zircon-type VGdO4; r2SCAN; largest local moment 6.88 Bohr magnetons; magnetic polarization J 0.00 T; energy change from FM to the most stable non-FM ordering -1 meV per magnetic atom
KV4O10F [Cmc21], (100) surface, another cut; r2SCAN; specific surface energy 0.20 J m⁻²
UKS3 [Pnma]; r2SCAN; mean atomic volume 27.6 Å³ per atom
CrAg2F6 [P321]; r2SCAN; mean atomic volume 14.3 Å³ per atom